## CsTmZnTe3 (space group Cmcm), Tm on Zn's site
DD-RSH-CAM results
remark: further charges may be stable; 4f levels left out
transition level above valence band (+1/0): 2.01 eV
transition level below conduction band (+1/0): 0.45 eV

## AuBaS<sub>3</sub>Y (space group Cmcm, no. 63), missing sulfur atom (V<sub>S</sub>), frac. coords [0, 0.37, 0.55], Wyckoff symbol 8f
DD-RSH-CAM results
remark: further charges may be stable; By its imaginary polar vibration the perfect crystal would distort at 0 K, and these numbers are for the undistorted form
transition level above valence band (+2/0): 1.01 eV
transition level below conduction band (+2/0): 1.82 eV

## Hf<sub>3</sub>O<sub>8</sub>Zr (space group P-1, no. 2), hydrogen in an interstitial position (H<sub>i</sub>)
r2SCAN with HSE06 band edges results
transition level above valence band (+1/-1): 3.85 eV
transition level below conduction band (+1/-1): 1.66 eV

## zircon-type hafnium orthosilicate, silicon–oxygen divacancy (V<sub>Si</sub>–V<sub>O</sub>)
PBE0 results
remark: v_O–v_Si(+2) can rearrange into a lower defect; the host may rearrange around v_O–v_Si(+2); the host may rearrange around v_O–v_Si(+1); v_O–v_Si can rearrange into a lower defect
transition level above valence band (+2/+1): 1.82 eV

## BaF<sub>7</sub>Ta (space group Pa-3, no. 205), hydrogen in an interstitial position (H<sub>i</sub>)
r2SCAN with HSE06 band edges results
transition level above valence band (+1/-1): 6.14 eV
transition level below conduction band (+1/-1): 1.93 eV

## rubidium tungstate (space group C2/m, no. 12), fluorine on the oxygen site (F<sub>O</sub>), Wyck. 4i, x/a = 0.41, y/b = 0, z/c = 0.65
HSE06 results
transition level above valence band (+1/0): 3.97 eV
transition level below conduction band (+1/0): 2.21 eV
transition level above valence band (0/-1): 5.27 eV
transition level below conduction band (0/-1): 0.90 eV

## chalcopyrite silver indium diselenide (space group I-42d, no. 122), strontium on the silver site (Sr<sub>Ag</sub>)
r2SCAN+rVV10 with HSE06 band edges results
remark: further charges may be stable
transition level above valence band (+1/0): 0.92 eV
transition level below conduction band (+1/0): 0.01 eV

## Ba2MgB6O12 (space group R-3), Mg vacancy
DD-RSH-CAM results
transition level above valence band (+2/+1): 1.93 eV
transition level below conduction band (+2/+1): 7.54 eV
transition level above valence band (-1/-2): 3.27 eV
transition level below conduction band (-1/-2): 6.21 eV

## zirconium trisulfide (space group Cmcm, no. 63), fluorine on the sulfur site (F<sub>S</sub>), multiplicity 4, Wyckoff letter c, fractional position 0, 0.72, 0.25
r2SCAN+rVV10 with HSE06 band edges results
transition level above valence band (+1/-1): 1.47 eV
transition level below conduction band (+1/-1): 0.35 eV

## BaLaAgSe2S (space group Cmcm), N on Se's site
r2SCAN+rVV10 with HSE06 band edges results
remark: further charges may be stable
transition level above valence band (0/-1): 0.70 eV
transition level below conduction band (0/-1): 1.61 eV

## Ag<sub>4</sub>Rb<sub>2</sub>S<sub>3</sub> (space group C2/m, no. 12), missing rubidium atom (V<sub>Rb</sub>), Wyck. 4i, x/a = 0.17, y/b = 0, z/c = 0.34
HSE06 results
transition level above valence band (0/-1): 0.03 eV
transition level below conduction band (0/-1): 0.91 eV

## HfO2 (space group Pca21), N on O's site, site 4a at 0.13 0.43 0.36
HSE06 results
remark: further charges may be stable
transition level above valence band (+3/+2): 1.55 eV
transition level below conduction band (+3/+2): 4.53 eV
transition level above valence band (+2/+1): 1.63 eV
transition level below conduction band (+2/+1): 4.45 eV
transition level above valence band (+1/0): 1.83 eV
transition level below conduction band (+1/0): 4.25 eV

## Ag2Ga2TeSe3 (space group C2), Se vacancy, site 4c at 0.25 0.23 0.29
r2SCAN+rVV10 with HSE06 band edges results
transition level above valence band (+2/0): 0.19 eV
transition level below conduction band (+2/0): 1.17 eV
transition level above valence band (0/-1): 1.05 eV
transition level below conduction band (0/-1): 0.32 eV

## aragonite calcium carbonate, sulfur on the oxygen site (S<sub>O</sub>), multiplicity 4, Wyckoff letter c, fractional position 0.1, 0.25, 0.58
HSE06 results
transition level above valence band (+2/0): 1.14 eV
transition level below conduction band (+2/0): 5.08 eV

## A-type lanthana, yttrium–nitrogen complex (Y<sub>La</sub>–N<sub>O</sub>)
HSE06 results
remark: the host may rearrange around N_O–Y_La(+5); N_O–Y_La(+5) may not be converged; the host may rearrange around N_O–Y_La(+4)
transition level above valence band (+5/+4): 1.26 eV
transition level below conduction band (+5/+4): 4.04 eV

## barium metatantalate (space group P-31m, no. 162), interstitial tantalum (Ta<sub>i</sub>)
HSE06 results
transition level above valence band (+5/+4): 3.21 eV
transition level below conduction band (+5/+4): 2.72 eV
transition level above valence band (+4/+3): 3.49 eV
transition level below conduction band (+4/+3): 2.44 eV
transition level above valence band (+3/+2): 3.99 eV
transition level below conduction band (+3/+2): 1.94 eV